[DFT (r2SCAN)] sodium tin chloride (Na2SnCl6) in Fm-3m (remark: doubtful): hole conductivity effective mass (directional harmonic mean) = 1.358 m_e